MnGe2F6 (C2/c) by r2SCAN+U+rVV10 → shortest Ge–F distance 1.87 Å, shortest Mn–F distance 2.10 Å
Sc3S4 (Cmmm) by r2SCAN → shortest Sc–S distance 2.56 Å
NaTlCd2Cl6 (C2/c) by r2SCAN+rVV10 → shortest Cd–Cl distance 2.47 Å, shortest Na–Cl distance 2.74 Å, shortest Tl–Cl distance 3.08 Å
K2CaRhO4 (P2/m) by r2SCAN → shortest Rh–O distance 2.03 Å, shortest Ca–O distance 2.29 Å, shortest K–O distance 2.60 Å
Sc2In3PuTe6 (C2/m) by r2SCAN+rVV10 → shortest Sc–Te distance 2.95 Å, shortest Pu–Te distance 3.11 Å, shortest In–Te distance 3.26 Å
Ca2AuAl3 (P63/mmc) by r2SCAN → shortest Au–Al distance 2.77 Å, shortest Ca–Al distance 3.21 Å
ScVPd14 (P4/mmm) by r2SCAN → distance between nearest palladium atoms 2.73 Å, shortest V–Pd distance 2.73 Å, shortest Sc–Pd distance 2.76 Å
AcPdGa (P-6m2) by r2SCAN → shortest Pd–Ga distance 2.60 Å, shortest Ac–Ga distance 3.36 Å
SrLa2SnN (P4/mmm) by r2SCAN+rVV10 → shortest La–N distance 2.54 Å, shortest Sr–N distance 2.60 Å, shortest Sr–Sn distance 3.59 Å
Mo2NiP3 (C2/m) by r2SCAN → shortest Ni–P distance 2.25 Å, shortest Mo–P distance 2.40 Å
V3Ni4Ga2 (P-3m1) by r2SCAN → shortest Ni–Ga distance 2.43 Å, shortest V–Ni distance 2.46 Å
Ra2LaRuO6 (Fm-3m) by r2SCAN → shortest Ru–O distance 1.96 Å, shortest La–O distance 2.36 Å, shortest Ra–O distance 3.06 Å
ThHfN2Te (P21/m) by r2SCAN → shortest Hf–N distance 2.06 Å, shortest Th–N distance 2.34 Å, shortest Hf–Te distance 2.90 Å
Tb3Pt2Ga9 (Immm) by r2SCAN → distance between nearest gallium atoms 2.50 Å, shortest Pt–Ga distance 2.53 Å, shortest Tb–Ga distance 3.01 Å
M'-type thulium orthotantalate by r2SCAN → shortest Ta–O distance 1.87 Å, shortest Tm–O distance 2.25 Å
Cr2TaS6 (C2/m) by r2SCAN+rVV10 → shortest Cr–S distance 2.32 Å, shortest Ta–S distance 2.42 Å
Pa4PuO10 (R-3m) by r2SCAN → shortest Pa–O distance 2.18 Å, shortest Pu–O distance 2.42 Å
CoNiCuGa (F-43m) by r2SCAN → shortest Co–Cu distance 2.47 Å, shortest Ni–Cu distance 2.47 Å, shortest Ni–Ga distance 2.47 Å
Zr3Mn2Si3 (Cmcm) by r2SCAN → shortest Mn–Si distance 2.37 Å, shortest Zr–Si distance 2.76 Å
La4Ir8P7 (P21/m) by r2SCAN → shortest Ir–P distance 2.33 Å, shortest La–P distance 2.83 Å
CsTl2MnCl5 (I4/mcm) by r2SCAN+U+rVV10 → shortest Mn–Cl distance 2.36 Å, shortest Tl–Cl distance 3.14 Å, shortest Cs–Cl distance 3.55 Å
LaY2Cu4Ge4 (Immm) by r2SCAN → distance between nearest germanium atoms 2.49 Å, shortest Cu–Ge distance 2.54 Å, shortest Y–Ge distance 2.97 Å, shortest La–Ge distance 3.01 Å
LaY2S3 (P-3m1) by r2SCAN → shortest Y–S distance 2.74 Å, shortest La–S distance 2.94 Å
CsKFeBr4 (P-1) by r2SCAN+U+rVV10 → shortest Fe–Br distance 2.42 Å, shortest K–Br distance 3.28 Å, shortest Cs–Br distance 3.52 Å